Calculated properties

formula, space group, system, method, remark, result
Ba2WO5, "Pnma, no. 62", (001) face, r2SCAN+rVV10, -, electron affinity χ from a semilocal functional 0.79 eV; semilocal ionisation potential IP = E_vac − E_V 4.04 eV
GdIr, Cmcm, (010) surface, DFT-r2SCAN, -, adsorption energy of intact H2O (r²SCAN) -0.86 eV
ErMn2Ge2, "I4/mmm, no. 139", (103) face, r2SCAN+rVV10, -, workfunction 4.05 eV
Mg2CdZnSe4, "I-42m, no. 121", (102) face, DFT-r2SCAN, -, surface formation energy 0.47 J m⁻²
Mg7Zn16AlAs16, C2/m, -, B3LYP, -, atomic volume 20.1 Å3/atom
PbY2O2, I4/mmm, (102) surface, DFT-r2SCAN, -, workfunction 3.12 eV
BaAu, Pnma, "(102) surface, slab: large", RPBE, relaxed again to a volume 8% larger than its try's, H adsorption energy (RPBE) -0.409 eV
W23RuRh48, "Pm, no. 6", -, DFT-r2SCAN, -, net spin moment 0.00 μ_B/atom
GdIrSb, Pnma, (210) surface, RPBE, -, H adsorption energy (RPBE) -0.61 eV; ΔE_CO* (RPBE) -1.832 eV; H adsorption energy minus CO adsorption energy (RPBE) 1.22 eV
CuGaSeS, "I2_12_12_1, no. 24", Sb_Se, "r2SCAN, against HSE06's band edges", -, "trap depth of the deepest defect level, relative to the nearest band edge 0.44 eV"
FeGa11Se30, "P1, no. 1", -, DFT-HSE06, -, calculated bandgap energy 1.53 eV
BaCu2O2, "I4_1/amd, no. 141", -, "an optimally tuned hybrid (PBE-based, with a spin-orbit correction)", -, "offset of the lowest direct gap above the band gap, calculated with the optimally tuned hybrid 0.00 eV"
YRh4B4, "P4_2/nmc, no. 137", (001) face, DFT-r2SCAN, -, r²SCAN ΔE_ads(H) -0.64 eV; r²SCAN ΔE_ads(S) -2.358 eV; E_ads(H) − E_ads(S) (r2SCAN) 1.71 eV
Ti3NbAl2, "P-3m1, no. 164", (11-20) face, the study of adsorption in HSE06 (starting from r2SCAN's structures), -, HSE06 ΔE_ads(Cl) -2.642 eV
Bi24TiSb7Te48, Cm, -, DFT-HSE06, -, calculated bandgap energy 1.01 eV
LiNbF6, R-3, -, r2SCAN+rVV10, -, atomic volume 12.3 Å3/atom